When CsMnCrBr6 [F-43m, No. 216] is calculated with r²SCAN+U+rVV10, averaged at 300 K, the direction-averaged hole mass is 1.43 mₑ.

We ran r²SCAN, with half a hole on (HF)3(NF3) [R3, No. 146] (element: N, hole: half) and found that its position of the first maximum of dμ/dE in the HCH N K-edge XAS is 405.50 eV, its photon energy of the first N 1s absorption maximum with half a core electron removed is 405.90 eV, its photoabsorption cross section σ at the first maximum of the nitrogen K edge in the half-core-hole approximation is 26.585 Mb and its E_peak of the most intense N K-edge NEXAFS feature (0.5 core hole) is 405.90 eV.

We ran HSE on La2BiO4Cl [P4mm, No. 99] and found that its calculated direct band gap is 3.08 eV.

We ran r²SCAN on LaBiO2Cl2 [Pmma, No. 51] and found that its ΔH_f is -2.48 eV per atom.

We ran r²SCAN, of the electrons alone, at long wavelengths on RbB5C [Pm, No. 6] and found that its refractive index n is 2.435 and its double refraction is 0.025.

We ran r²SCAN on LiTaTeO6 [R3] and found that its volume per atom is 11.3 Å³ per atom.

When monoclinic Ag2CO3 is calculated with HSE, the calculated direct band gap is 2.67 eV.

When SbF3 [Aea2, No. 41] is calculated with r²SCAN, the total (electronic + ionic) dielectric constant is 8.2.

When BaIr2As2 [I4/mmm, No. 139] is calculated with r²SCAN+rVV10, the ω_p (maximum over directions) is 4.34 eV and the plasma frequency anisotropy (ω_p,max − ω_p,min) is 0.21 eV.

When Ba2P7Cl [P21/m, No. 11] is calculated with r²SCAN+rVV10, the net magnetic moment μ is 0.00 Bohr magnetons per atom.

We ran r²SCAN on Th2In [P63/mmc, No. 194] and found that its ΔH_f is -0.23 eV per atom.

We ran r²SCAN on Cu2CoRhO4 [C2/m, No. 12] and found that its wavenumber of the strongest IR band is 582 cm⁻¹, its integrated molar absorption coefficient of the strongest IR line is 1183 km/mol per formula unit, its total IR intensity per unit volume is 33.84 km/mol per Å³, its fraction of the total IR intensity in the strongest line is 41 % and its highest Γ-point phonon frequency without LO–TO splitting is 704 cm⁻¹.

When Ti3O5F [P4/mmm, No. 123] (wavelength: 633, thickness: 10) is calculated with PBEsol, from the optical spectrum, the Drude plasma frequency is 3.54 eV.

When NdPd2As2 [I4/mmm, No. 139] is calculated with r²SCAN+rVV10, from the Fermi surface, the mean intraband plasma frequency is 4.41 eV.

When Sc2BeB2C [P-6m2] is calculated with GGA-PBEsol, the intrinsic (phonon-limited) resistivity along the easy transport direction at 300 K is 10.02 micro-ohm cm, the maximum-to-minimum directional resistivity ratio is 1.16, the resistivity due to phonon scattering at 77 K, calculated with Ziman's formula is 0.32 micro-ohm cm, the temperature coefficient of the phonon-limited resistivity at 300 K is 0.53 % per K, the Drude scattering time τ at 300 K is 18.6 fs and the Drude plasma frequency ω_p from PBEsol is 5.01 eV.

We ran r²SCAN+rVV10 on Cs2SrH2F2 [Pbam] and found that its volume per atom is 24.5 Å³ per atom.

We ran anisotropic Eliashberg theory in PBEsol on LaBe [P63/mmc, No. 194] and found that its superconducting critical temperature T_c (anisotropic Migdal–Eliashberg) is 0.2 K.

We ran r²SCAN on perovskite BaZrS3 [Pnma] and found that its ΔH_f is -2.14 eV per atom.

When SrMg2As2 [P-3m1, No. 164] is calculated with r²SCAN, of the electrons alone, the refractive index n is 2.728 and the double refraction is 0.026.

When LiMg4Sn2B6 [P-3m1, No. 164] is calculated with r²SCAN+rVV10, the net magnetic moment μ is 0.00 Bohr magnetons per atom.

We ran r²SCAN, from the Fermi surface on Ta2Te [P4/nmm, No. 129] and found that its mean intraband plasma frequency is 2.28 eV.

We ran r²SCAN on LiMnN [P4/nmm, No. 129] and found that its site magnetic moment (max.) is 3.37 μ_B, its magnetization is 0.00 T and its energy gain of the FM state over the most stable alternative spin configuration is -733 meV per magnetic atom.

When KBiO3 [Cmcm, No. 63] (temperature: 300) is calculated with r²SCAN, the cutoff MFP giving half of the total lattice thermal conductivity at 300 K by the BTE with the r2SCAN meta-GGA is 42.2 nm.

We ran GGA-PBEsol on Hf2TcH [I-4m2] and found that its volume per atom is 14.5 Å³ per atom.

We ran DD-r²SCANH with spin-orbit coupling on Cs2LiPS4 [Cmc21] and found that its calculated band gap is 4.92 eV.

When LiAgMoO4 [Imma, No. 74] is calculated with r²SCAN, the net magnetic moment μ is 0.00 Bohr magnetons per atom.

We ran PBEsol, Reuss's bound at 300 K on TiP-type ZrP and found that its PBEsol-calculated K_Reuss at 300 K is 142 GPa.

We ran r²SCAN on ThPO [P-3m1, No. 164] and found that its D_calc is 7.39 g/cc and its atomisation energy per atom is 6.45 eV per atom.

We ran GGA-PBEsol on CaBN [C2/m, No. 12] and found that its ρ(300 K) is 24.1 micro-ohm cm.

We ran r²SCAN on ErGa4 [Imma, No. 74] and found that its ΔH_f is -0.42 eV per atom.

When BaGeP2S6 [P21, No. 4] is calculated with r²SCAN, the ΔH_f is -0.81 eV per atom.

We ran GGA-PBEsol on LaAc3Ni2Pd2 [Pmm2, No. 25] and found that its D_calc is 9.53 g/cc and its Fermi-level density of states is 0.71 per eV per atom.